Simulation summary

BeFe2Si2 (space group P4/mmm)
functional: r2SCAN+rVV10
formation energy: -0.13 eV/atom

SnPbF8 (space group Cmmm)
functional: optB86b-vdW
formation energy: -2.19 eV/atom

InLi5O4 (space group C2/m)
functional: DFT (r2SCAN)
formation energy: -1.96 eV/atom

CdAg6O8 (space group Fm-3m)
functional: DFT (r2SCAN)
formation energy: -0.28 eV/atom